Q: What does CCSD(T)//PBE0-D3(BJ) give for the gas-phase reaction GeMe(NMe2)3 → GeMe(NMe2)2 + NMe2 (remark: not checked against measurements)?
A: The bond dissociation energy at 298 K (as an enthalpy) is 320.0 kJ/mol.

Q: What does r2SCAN + Landauer transport give for P at the Σ3 (110) twist grain boundary in bcc Mo (substituting for Mo, 2.37 solute atoms per nm²) (remark: this method missed its lab check on pure metals' clean boundaries; the solute changed the boundary's structure; may not be converged)?
A: The excess specific resistance relative to the clean boundary is 0.179 fΩ m², the resistance-area product is 0.939 fΩ m², the mean probability of electron backscattering at the interface is 52.0 % and the area-normalized Landauer conductance is 0.5545 ×10¹⁵ S/m².

Task: estimate the rev-vdW-DF2 result for O in place of one Rh atom 3.7 Å below the Rh(100) surface (O relaxes off the site).
Answer: O height above the topmost atoms of the clean surface -3.18 Å, off-center displacement of O 0.98 Å, shortest d(O–Rh) 2.00 Å, Bader charge on O -0.75 e and maximum displacement of the host atoms 0.06 Å

Task: estimate the transition-state theory on HSE06-D3(BJ)//r2SCAN+rVV10 result for the reaction O-H* + HfCp(NMe2)3 → O-Hf(C5H5)(NMe2)2* + HNMe2 (HfCp(NMe2)3 = (cyclopentadienyl)tris(dimethylamido)hafnium) at a full inhibitor layer of 1,3-dimethylimidazol-2-ylidene (bound by IMe + H* → C5H9N2*; 0.7 per nm²) on OH-terminated amorphous SiO2 (4.1 OH nm⁻²) (10 Pa gas pressure, 1.45 nm² cell) (remark: not checked against measurements; an unconfirmed saddle; one patch of a glass that a learned potential made; the separated products may be too high; the slab has a lower form; with estimated vibrations).
Answer: log10 of the net rate per site in s⁻¹ at 150 °C, ignoring competing reactions 4.1, log10 of the net rate per site in s⁻¹ at 250 °C, ignoring competing reactions 4.1 and log10 of the net rate per site in s⁻¹ at 350 °C, ignoring competing reactions 4.0

Q: What does ωB97M-V/SMD//B3LYP-D4 with 12 explicit outer waters and a learned potential's vibrations give for the aqueous conversion of [Ti(C2H5O2)(OH)3] (trigonal bipyramidal, singlet, ligand bound by 1 alcohol O and 1 alcohol OH, protonated at coordinated alcohol O) to [Ti(C2H5O2)(OH)3(H2O)2] (octahedral, singlet, ligand bound by 1 alcohol O, protonated at alcohol O) (balanced by liquid water; ligand, in any protonation state: ethylene glycol) (remark: not checked against measurements; unsure by about 10 kJ/mol)?
A: The ΔG° at 25 °C is 27.0 kJ/mol.

Task: estimate the ωB97X-D3(BJ) result for the gas-phase protolysis SiH(CH3)3 + HI → SiI(CH3)3 + H2.
Answer: newly formed Si–I bond distance in product 1 2.45 Å, Mayer's bond order for the new silicon-iodine bond in the first-listed product 1.06, Hirshfeld charge of Si in the first product 0.35 e, H–H bond distance (new bond, second product) 0.76 Å and second-product Mayer bond order for the new H-H bond 1.00

Task: estimate the r2SCAN result for a Ga atom (bonded to 4 O; 3.99 Å from the defect) at an O vacancy holding one H (charge -1; as H on metal; the missing O was bonded to 1 Ga and 3 Zn; nearest metals Zn at 1.4 Å, Zn at 1.9 Å, Zn at 2.0 Å, Ga at 2.3 Å and Zn at 3.3 Å) in amorphous GaZnO_x (Ga/Zn = 1/5) (remark: not checked against measurements; a learned potential made the glass; it may ionize in a larger cell; metals trap two of the electrons, and in HSE06 such forms are almost never as stable as charge +1; without the cell's charged background, about 0.2 eV higher per unit of positive charge; with the core hole its sign may differ).
Answer: initial-state chemical shift of the Ga 1s binding energy from its mean in the defect-free film 0.44 eV and initial-state gallium 1s core-electron binding energy minus that of the same atom without the defect -0.09 eV

Task: estimate the r2SCAN+rVV10 result for a free-standing (211) slab of antipolar orthorhombic (Pbca) ZrO2 with 5 cation layers (clean surfaces, biaxial strain ε = +3%, indices of the 10.1 × 5.3 × 5.1 Å bulk cell) (remark: not checked against measurements; the k-mesh can miss a band edge).
Answer: χ (bulk CBM, two-surface average) 2.68 eV

Q: What does HSE06 give for an oxygen substitutional complexed with a lattice vacancy in cubic diamond (C) (charge 0, spin 1, about C3v symmetry, nucleus: C with 3 C at 1.49 to 1.50 Å, with the most spin, mean of 3 alike)?
A: The isotropic ¹³C hyperfine coupling constant is 135 MHz, the ¹³C anisotropic hyperfine parameter b (A∥ = a + 2b) is 27.8 MHz, the net unpaired spin inside the atomic Voronoi polyhedron is 0.523 electrons, the local s-channel spin population (PAW-sphere projection) is 0.046 electrons and the Np↑ − Np↓ in the atom's PAW sphere is 0.307 electrons.

Task: estimate the LC-ωPBE-D3(BJ)/SMD//B3LYP-D4 result for OH⁻ attack on Si(SiH3)3–F (molecular model of silicon after a halogen etch) in water with rupture of the Si–F bond (extra explicit waters: 2, etchant: 1 M, mechanism: associative) (remark: this method missed its lab check; the change with temperature is unreliable; rough, as its top isn't a saddle).
Answer: log10(k_Eyring/s⁻¹) per bond at 80 °C with 1 mol/L etchant 6.2

Task: estimate the r2SCAN+rVV10 result for wurtzite GaN containing 8.33 at.% boron relative to total cations (film orientation (0001), -3% biaxial strain, Ga44B4N48 simulation cell, one quasi-random structure).
Answer: average Bader charge of Ga 1.67 e, average Bader charge of B 2.23 e and average Bader charge of N -1.72 e

Task: estimate the r2SCAN result for an O atom (bonded to 1 In, 1 Ga and 2 Zn; 2.61 Å from the defect) at an O vacancy holding one H (charge -1; as H on metal; the missing O was bonded to 2 In and 2 Zn; nearest metals Zn at 1.9 Å, In at 2.1 Å, In at 2.1 Å, Zn at 2.5 Å and In at 3.2 Å) in amorphous mixed oxide of indium, gallium and zinc in the atomic proportions 5:1:6 (remark: not checked against measurements; a learned potential made the glass; it may ionize in a larger cell; metals trap two of the electrons, and in HSE06 such forms are almost never as stable as charge +1; without the cell's charged background, about 0.2 eV higher per unit of positive charge; with the core hole its sign may differ).
Answer: initial-state chemical shift of the O 1s binding energy from its mean in the defect-free film 0.88 eV and initial-state oxygen 1s core-electron binding energy minus that of the same atom without the defect 0.49 eV

Task: estimate the r2SCAN result for an O atom (bonded to 3 In and 1 Zn at 1.98 to 2.16 Å) in a-InGaZnO4 (defect-free quenched configuration #1) (remark: such values missed their lab check; a learned potential made the glass).
Answer: ¹⁷O C_Q -2.24 MHz and electric-field-gradient (EFG) asymmetry η 0.87

Task: estimate the RPBE result for C2H2 adsorbate on a clean TiSi2(001) substrate (C54 phase) (non-dissociative adsorption, θ = 0.64 nm⁻²) (remark: not checked against measurements; the thin slab distorts; the surface is metastable, as it has a lower form).
Answer: Ead (negative values indicate attraction to the surface) -2.47 eV

Q: What does r2SCAN with HSE06 band edges give for a chromium interstitial defect in B20 RuSi (dopant-favourable growth limit, μ_Cr − μ_Cr(elemental) = -0.02 eV) (remark: an unsure finite-size correction; a lower state may be missing; not checked against measurements)?
A: The defect formation energy ΔHD,q (q = +4, EF = EV) is 4.22 eV, the defect formation energy ΔHD,q (q = +3, EF = EV) is 4.26 eV, the defect formation energy ΔHD,q (q = +2, EF = EV) is 4.63 eV and the formation energy (EF = Eg/2) is 5.37 eV.

Task: estimate the PBEsol result for O at the Mo/β-Si3N4 coincidence phase boundary, (110) plane of Mo against (0001) plane of β-Si3N4 (area per solute 1.05 nm², supercell with 15:2 surface cells, rotation angle 19.5°, in-plane strains in Si3N4 of 3.6% and 1.5%) (remark: the same calculation in r2SCAN missed its lab check; an idealized interface, with no sites tried inside the Si3N4; the fracture surfaces are metastable; includes a transfer of charge that parted faces wouldn't have).
Answer: Rice-Wang strengthening energy per solute atom (positive = strengthening, negative = embrittling), solute remaining on the Si3N4 surface 1.98 eV